tetragonal Au4In2SnBi3Sb2 (I-42m)
functional: DFT (LDA)
remark: doubtful: it includes the strain energy of another functional's geometry
ΔH_mix relative to Au2InSn2Sb (P-4m2) and Au2InBi2Sb (P-4m2): -1.983 meV per atom